Computed values

At the AM05 level, Ge2IrRh (Pmc2_1) (1:1 superlattice) shows a density of states N(E) averaged over approximately E_F ± 0.4 eV of 0.494 states/eV per atom.
At the LDA level, a sheet of HgSe2Sn (bilayer, 180° twist, Se on top of Sn) shows a bilayer binding energy of 0.227 J/m2.
At the PET-OMat-S (machine-learned potential) level, HfIrTi (Imma) shows a G_VRH of 75.55 GPa, an E_VRH of 198.0 GPa, a highest Γ-point phonon frequency of the simulation cell of 371.8 cm⁻¹, a ν_VRH of 0.310, an isotropic aggregate V_P of 4.541 km s⁻¹ and a polycrystalline transverse sound velocity of 2.382 km s⁻¹.
At the HSE06+D3(BJ) level, GeSSe (P-4m2) (2:2 superlattice) shows a computed bandgap energy of 1.03 eV.
At the r2SCAN level, Al2Bi2Sn (I4/mmm) (remark: doubtful: it relaxed to a cell whose proportions differ from the given one's by over 8%) shows a reflectivity at 589 nm of 68.39 %, a refractive index n (λ = 589 nm) of 2.635, an extinction coefficient at 589 nm of 4.487, a refractive index n (λ = 193 nm) of 0.431 and an extinction coefficient at 193 nm of 2.111.
According to MACE-MPA-0 (machine-learned potential), Mn2FeGe (F-43m) has a formation energy per atom of -0.10 eV/atom.
At the MS2 level, AgBrGa2S3 (Cm) (remark: doubtful: it includes the strain energy of another functional's geometry) shows a formation energy per atom of -0.63 eV/atom.
According to r2SCAN, Mo3Si2V3 (R32) (1:1 superlattice) has a formation energy per atom of -0.52 eV/atom.